Simulation summary

tantalum arsenide in I41md, tetragonal, freestanding 0.52 nm thick membrane with (100) surface orientation, made, conduction along [010] at 300 K, 3 atomic planes thick; r2SCAN meta-GGA (remark: not checked against measurements); ballistic conductance per width (Fermi level shifted by -0.2 eV) 3.61 G₀/nm; ballistic conductance per width (Fermi level shifted by -0.1 eV) 3.39 G₀/nm; ballistic conductance per width (Fermi level shifted by +0.1 eV) 2.89 G₀/nm; ballistic conductance per width (Fermi level shifted by +0.2 eV) 2.18 G₀/nm